First-principles data

Q: What does r²SCAN give for Ti3Mo2Ni in P4/mmm (on the lattice of Ti3Mo2Al)?
A: The electronic DOS in a window of about ±0.2 eV centered on the Fermi energy is 1.099 states/eV per atom, the intraband plasma frequency ω$_{p}$ (isotropic average) is 4.798 eV, the intraband plasma energy for polarisation parallel to the basal plane is 5.222 eV, the Drude plasma energy ħω_p along the c axis is 3.811 eV, the direction-averaged resistivity scaling figure of merit (ρ$_{0λ}$) is 8.100 10⁻¹⁶ Ω m² and the ρ$_{0λ}$ within the basal plane is 6.724 10⁻¹⁶ Ω m².

Q: What does r²SCAN give for BaAgZn2Ga in Imm2 (at 4 GPa)?
A: The electronic DOS in a window of about ±0.2 eV centered on the Fermi energy is 0.406 states/eV per atom.

Q: What does OFR2 give for Pd$_{3}$In in #221?
A: The electronic DOS in a window of about ±0.2 eV centered on the Fermi energy is 0.806 states/eV per atom and the mean magnitude of the group velocity on the Fermi surface is 3.561 10⁵ m/s.

Q: What does GGA-PBEsol give for Cu$_{3}$PSe$_{4}$ in #215 (ε$_{biax}$ = +1% in the (001) plane)?
A: The electronic DOS in a window of about ±0.2 eV centered on the Fermi energy is 0.339 states/eV per atom, the E$_{strained}$ − E$_{unstrained}$ is 0.886 meV per atom and the direction-averaged in-plane stress σ$_{ip}$ (positive for tension) is 0.681 GPa.

Task: estimate the WC result for Au2Cu in I4/mcm (remark: doubtful).
Answer: electronic DOS in a window of about ±0.2 eV centered on the Fermi energy 0.318 states/eV per atom

Q: What does WC give for Pd$_{3}$Ag in #139?
A: The electronic DOS in a window of about ±0.2 eV centered on the Fermi energy is 1.400 states/eV per atom and the mean magnitude of the group velocity on the Fermi surface is 2.369 10⁵ m/s.

Q: What does LAK give for Zr2CoRh in P4/mmm?
A: The electronic DOS in a window of about ±0.2 eV centered on the Fermi energy is 0.667 states/eV per atom, the mean magnitude of the group velocity on the Fermi surface is 4.165 10⁵ m/s, the spin polarization near E$_{F}$ is 29.24 % and the largest atomic spin magnetic moment is 1.775 μ_B.

Task: estimate the PBEsol+U result for Ca$_{2}$GdO$_{3}$ in #164 (remark: not the ground state).
Answer: electronic DOS in a window of about ±0.2 eV centered on the Fermi energy 0.178 states/eV per atom, spin polarization near E$_{F}$ 7.44 % and largest atomic spin magnetic moment 6.929 μ_B

Q: What does HISS give for W$_{8}$Hg in #139?
A: The electronic DOS in a window of about ±0.2 eV centered on the Fermi energy is 0.499 states/eV per atom.

Task: estimate the rev-vdW-DF2 result for WRh$_{3}$ in #194.
Answer: electronic DOS in a window of about ±0.2 eV centered on the Fermi energy 0.762 states/eV per atom

Task: estimate the r²SCAN result for K3P in P6/mmm.
Answer: electronic DOS in a window of about ±0.2 eV centered on the Fermi energy 0.603 states/eV per atom and mean magnitude of the group velocity on the Fermi surface 1.148 10⁵ m/s

Q: What does GGA-PBEsol give for ordered Ta$_{0.5}$Nb$_{0.5}$Zn in #123?
A: The electronic DOS in a window of about ±0.2 eV centered on the Fermi energy is 0.442 states/eV per atom, the intraband plasma frequency ω$_{p}$ (isotropic average) is 5.589 eV, the intraband plasma energy for polarisation parallel to the basal plane is 6.397 eV, the Drude plasma energy ħω_p along the c axis is 3.446 eV, the direction-averaged resistivity scaling figure of merit (ρ$_{0λ}$) is 10.83 10⁻¹⁶ Ω m² and the ρ$_{0λ}$ within the basal plane is 8.498 10⁻¹⁶ Ω m².

Task: estimate the WC result for Ga2AlPSb2 in P3m1.
Answer: electronic DOS in a window of about ±0.2 eV centered on the Fermi energy 0.044 states/eV per atom

Task: estimate the r²SCAN result for CaNiRuGe$_{2}$ in #119.
Answer: electronic DOS in a window of about ±0.2 eV centered on the Fermi energy 0.338 states/eV per atom, intraband plasma frequency ω$_{p}$ (isotropic average) 4.044 eV, intraband plasma energy for polarisation parallel to the basal plane 3.722 eV, Drude plasma energy ħω_p along the c axis 4.620 eV, direction-averaged resistivity scaling figure of merit (ρ$_{0λ}$) 17.98 10⁻¹⁶ Ω m² and ρ$_{0λ}$ within the basal plane 20.16 10⁻¹⁶ Ω m²

Task: estimate the HSE result for Au$_{3}$Ag$_{2}$In in #187.
Answer: electronic DOS in a window of about ±0.2 eV centered on the Fermi energy 0.237 states/eV per atom

Q: What does LDA give for Mo$_{4}$Pt in #166?
A: The electronic DOS in a window of about ±0.2 eV centered on the Fermi energy is 0.845 states/eV per atom.

Q: What does TPSS give for Rh$_{6}$SnSb in #225?
A: The electronic DOS in a window of about ±0.2 eV centered on the Fermi energy is 0.888 states/eV per atom.

Task: estimate the LDA result for Ta$_{2}$Co in #140 (ε$_{biax}$ = -2% in the (001) plane).
Answer: electronic DOS in a window of about ±0.2 eV centered on the Fermi energy 0.831 states/eV per atom

Task: estimate the HSE result for WPd$_{4}$ in #87 (using the WNi$_{4}$ cell parameters).
Answer: electronic DOS in a window of about ±0.2 eV centered on the Fermi energy 0.468 states/eV per atom

Task: estimate the LDA result for MgScCu$_{4}$ in #216 (+2% axial strain along [111] at fixed cross-section).
Answer: electronic DOS in a window of about ±0.2 eV centered on the Fermi energy 0.526 states/eV per atom, E$_{strained}$ − E$_{unstrained}$ 3.780 meV per atom and uniaxial stress (+ tensile, − compressive) 4.132 GPa

Task: estimate the mBEEF result for orthorhombic TiYB4 in Immm, no. 71.
Answer: electronic DOS in a window of about ±0.2 eV centered on the Fermi energy 0.236 states/eV per atom

Task: estimate the OFR2 result for ordered Sr$_{0.5}$Ca$_{0.5}$Al$_{0.5}$Ga$_{0.5}$ in #216.
Answer: electronic DOS in a window of about ±0.2 eV centered on the Fermi energy 0.542 states/eV per atom and mean magnitude of the group velocity on the Fermi surface 5.420 10⁵ m/s

Q: What does GGA-PBEsol give for BaCu2Si in R-3m?
A: The electronic DOS in a window of about ±0.2 eV centered on the Fermi energy is 0.466 states/eV per atom, the mean magnitude of the group velocity on the Fermi surface is 5.376 10⁵ m/s, the isotropic shear modulus μ (Hill approximation) is 30.25 GPa, the VRH-averaged elastic modulus E is 78.49 GPa, the c$_{11}$ is 151.2 GPa and the c$_{12}$ is 48.34 GPa.

Q: What does r²SCAN give for orthorhombic SnMn4Y2Si3 in Amm2, #38?
A: The electronic DOS in a window of about ±0.2 eV centered on the Fermi energy is 0.530 states/eV per atom, the spin polarization near E$_{F}$ is -15.90 % and the largest atomic spin magnetic moment is 2.560 μ_B.

Task: estimate the WC result for Pb3Ge5 in Amm2 (+1.5% biaxial strain in the (010) plane).
Answer: electronic DOS in a window of about ±0.2 eV centered on the Fermi energy 0.232 states/eV per atom

Q: What does r2SCAN+SOC give for CaLaPt4 in F-43m?
A: The electronic DOS in a window of about ±0.2 eV centered on the Fermi energy is 0.736 states/eV per atom.

Q: What does HSE give for Hf3ZrN in Pm-3m?
A: The electronic DOS in a window of about ±0.2 eV centered on the Fermi energy is 0.735 states/eV per atom, the isotropic shear modulus μ (Hill approximation) is 85.51 GPa, the VRH-averaged elastic modulus E is 215.6 GPa, the c$_{11}$ is 236.6 GPa, the c$_{12}$ is 106.9 GPa and the c$_{44}$ is 102.9 GPa.

Task: estimate the rSCAN result for Ta2WIr in Fm-3m.
Answer: electronic DOS in a window of about ±0.2 eV centered on the Fermi energy 0.646 states/eV per atom and mean magnitude of the group velocity on the Fermi surface 4.718 10⁵ m/s

Task: estimate the r2SCAN+rVV10 result for L11 CuNi in #166.
Answer: electronic DOS in a window of about ±0.2 eV centered on the Fermi energy 0.782 states/eV per atom, mean magnitude of the group velocity on the Fermi surface 4.035 10⁵ m/s, spin polarization near E$_{F}$ -52.67 % and largest atomic spin magnetic moment 0.453 μ_B

Q: What does TASK give for La$_{3}$CuGe$_{3}$ in #44 (ε$_{biax}$ = -1% in the (001) plane)?
A: The electronic DOS in a window of about ±0.2 eV centered on the Fermi energy is 0.692 states/eV per atom.

Task: estimate the r²SCAN result for AlSbAs$_{2}$ in #8.
Answer: electronic DOS in a window of about ±0.2 eV centered on the Fermi energy 0.194 states/eV per atom

Q: What does HSE give for Ni$_{2}$AgCuIn$_{2}$ in #156 (ε$_{biax}$ = -3% in the (11$\bar{2}$0) plane)?
A: The electronic DOS in a window of about ±0.2 eV centered on the Fermi energy is 0.327 states/eV per atom and the direction-averaged in-plane stress σ$_{ip}$ (positive for tension) is -6.505 GPa.